Calculated properties

Formula, Case, Theory, Remark, d_Si-C [Å], Length of the Si-Pt bond to the substrate [Å], Vertical offset Δz from the highest non-H atom of the pre-adsorption surface [Å]
bare Pt(111), "Si atom (in C2H6Si; bonded to 2 C, and to 2 Pt of the surface) of the adsorbed product of the step SiMe3* → SiMe2* + Me* (earlier: SiMe3(NMe2) dissociates at its bond to NMe2), coverage 0.94 per nm²", r2SCAN+rVV10, the program warned about the relaxation's electronic state; the product may have lower forms, 1.88, 2.32, 2.0